ZrCoBr6 (space group #15) by r2SCAN+U+rVV10 -> rms displacement along one axis at 0 K (Co) 0.053 Å, rms displacement along one axis at 0 K (Zr) 0.044 Å, rms displacement along one axis at 0 K (Br) 0.051 Å
Cr2GaC (space group P63/mmc) by r2SCAN -> highest phonon frequency 714 cm-1, mean phonon frequency 319 cm-1, Debye temperature of the mean phonon frequency 612 K, widest phonon gap 171 cm-1, zero point energy 59.3 meV/atom, isochoric specific heat at 298 K 0.430 J/(g K)
ordered Hg0.5Zn0.5Te (space group #31), hole transport by r2SCAN + SOC (remark: The undoped crystal's own electrons and holes change the coefficient by 10 μV/K or more up to 10¹⁸ per cm³ at 600 K and up to 10¹⁹ at 900 K, and the second set's often at heavier doping and lower temperature too. Those values, of which some even have their sign reversed, hang on the gap, and on giving electrons and holes the same relaxation time. r2SCAN usually makes a gap too narrow. HSE06 gives these bands a gap of 0.72 eV) -> highest power factor over relaxation time (300 K) 3.4 ×10¹⁰ W/(m K² s), highest power factor over relaxation time (600 K) 11 ×10¹⁰ W/(m K² s), highest power factor over relaxation time (900 K) 21 ×10¹⁰ W/(m K² s)
alpha-B (space group R-3m), electrons by HSE06 + SOC -> Seebeck coefficient at 600 K (doping 1e+18 per cm³) -733 μV/K, Seebeck coefficient at 600 K (doping 1e+19 per cm³) -535 μV/K, Seebeck coefficient at 600 K (doping 1e+20 per cm³) -338 μV/K, Seebeck coefficient at 600 K (doping 1e+21 per cm³) -152 μV/K
fluorite-type CoSi2 (space group Fm-3m), Co 2p core level, reference: CoTe2, in space group 164 by r2SCAN -> binding energy from the Fermi level 778.50 eV, binding energy shift 0.44 eV, initial state part of the shift 0.29 eV, screening part of the shift 0.15 eV
MoO3 (space group Pna21) by r2SCAN -> spontaneous polarisation 5.7 μC/cm², switching barrier upper bound 0.3 meV/atom, polar well depth upper bound 0.3 meV/atom, ideal switching field upper bound 1.0 MV/cm, non-polar reference's energy above the crystal 0.3 meV/atom
HfCu2Sr2S5 (space group #12) by r2SCAN -> rms displacement along one axis at 0 K (Sr) 0.047 Å, rms displacement along one axis at 0 K (Cu) 0.051 Å, rms displacement along one axis at 0 K (Hf) 0.035 Å, rms displacement along one axis at 0 K (S) 0.051 Å
ScYBa3S6 (space group #167), hole transport by HSE06 + SOC -> Seebeck coefficient at 900 K (doping 1e+18 per cm³) 813 μV/K, Seebeck coefficient at 900 K (doping 1e+19 per cm³) 615 μV/K, Seebeck coefficient at 900 K (doping 1e+20 per cm³) 417 μV/K, Seebeck coefficient at 900 K (doping 1e+21 per cm³) 224 μV/K
TiCrAsO6 (space group #163), evaluated at temperature T = 300 K by r2SCAN+U -> frequency below which heat is carried in 100 nm grains (50%) 120 cm-1, frequency below which heat is carried in 100 nm grains (90%) 283 cm-1
CuY3SiS7 (space group #173) by r2SCAN (remark: signs depend on the cell's orientation) -> ions' part of the Pockels coefficient (r33) -0.90 pm/V, ions' part of the Pockels coefficient (r13) 0.90 pm/V, ions' part of the Pockels coefficient (r51) 0.10 pm/V, ions' part of the Pockels coefficient (r41) -0.02 pm/V
Cr3Si-type SnMo3 by r2SCAN -> rms displacement along one axis at 0 K (Mo) 0.032 Å, rms displacement along one axis at 0 K (Sn) 0.031 Å
Au2PtF6 (space group #14) by r2SCAN + SOC (remark: The undoped crystal's own electrons and holes change the coefficient by 10 μV/K or more up to 10¹⁹ per cm³ at 600 K and up to 10²⁰ at 900 K, and the second set's often at heavier doping and lower temperature too. Those values hang on the gap, and on giving electrons and holes the same relaxation time. r2SCAN usually makes a gap too narrow. HSE06 gives these bands a gap of 1.52 eV) -> undoped carriers of each sign (300 K) 8.8e+14 per cm³, undoped carriers of each sign (600 K) 1.3e+18 per cm³, undoped carriers of each sign (900 K) 1.8e+19 per cm³